First-principles data

| formula | space group | case | method | calculated minimum direct energy gap [eV] |
|---|---|---|---|---|
| BaPbZr$_{2}$O$_{6}$ | Amm2 | -3% (100) biaxial strain, out-of-plane dimension fixed | GLLB-SC | 6.223 |